DFT results

[DFT-PBEsol] hydroxylated (101) face of α-cristobalite SiO2 with 4.9 OH nm⁻² present as single silanols, band of the antisymmetric deformation of CH3 bonded to Hf (2 modes per cell) at the reacting site after the step O-H* + Hf(MeCp)2Me(OMe) → O-Hf(MeCp)2Me* + MeOH, 1.6 nm² cell (remark: not checked against measurements; the product may have lower forms): infrared intensity (per cell, field normal to the surface) = 3.6 km/mol
[rev-vdW-DF2] a-InGaZnO4 surface at a coverage of 6.9 OH/nm², band of the O-H stretch of hydrogen-bonded OH bonded to two Zn (one mode per cell) at the reacting site before the step O-H* + O-AlMe2* → (O)2AlMe* + CH4 (earlier: AlMe3 monomer binds at O-H and loses Me as CH4), 1.2 nm² cell (remark: not checked against measurements; one small patch, and a learned potential made the glass): infrared intensity (per cell, field normal to the surface) = 21 km/mol
[rev-vdW-DF2] otherwise hydrogen-saturated 2×1 silicon (001) surface, band of the umbrella of CH3 bonded to Si (one mode per cell) at the reacting site after the step SiH3CH3(g) → SiH3* + CH3* (at the two atoms of one dimer (bare Si and bare Si)), 2.4 nm² cell (remark: not checked against measurements; the product may have lower forms): infrared intensity (per cell, field normal to the surface) = 4.5 km/mol
[DFT-PBEsol] β-phase Si3N4 (0001) surface with areal densities of 6.0 NH2/nm² and 6.0 NH/nm², band of the symmetric B-H stretch of BH2 bonded to B and N (2 modes per cell) at the reacting site after the step N-H* + B2H6 → N-B2H5* + H2, 1.5 nm² cell (remark: not checked against measurements; the product may have lower forms; rough, from few k-points): infrared intensity (per cell, summed over both in-plane directions) = 270 km/mol
[DFT-PBEsol] bare Mo(110), band of the symmetric C-H stretch of CH3 bonded to C (one mode per cell) at the reacting site after the step ZnEt2 → ZnEt* + Et*, 1.1 nm² cell (remark: not checked against measurements; the product may have lower forms): infrared intensity (per cell, field normal to the surface) = 9.7 km/mol
[DFT-PBEsol] adsorbate-free monoclinic HfO2(-111), band of the rock of CH3 bonded to N (the 2nd highest in wavenumber of 3 such; one mode per cell) at the reacting site after the step SiMe2(NMe2)2 → SiMe2(NMe2)* + NMe2*, 1.3 nm² cell (remark: not checked against measurements; the product may have lower forms): infrared intensity (per cell, field normal to the surface) = 0.2 km/mol
[r2SCAN+rVV10] Ru(0001) (clean), band of the C-C stretch of CH3 bonded to C (mixed with the symmetric N-C stretch of CH bonded to two C and N; Ru-N stretch of N bonded to two C and Ru; the 4th highest in wavenumber of 4 such; one mode per cell) at the reacting site after the step SiH3(NiPr2) → SiH3* + NiPr2*, 1.0 nm² cell (remark: not checked against measurements; the product may have lower forms): infrared intensity (per cell, field normal to the surface) = 5.5 km/mol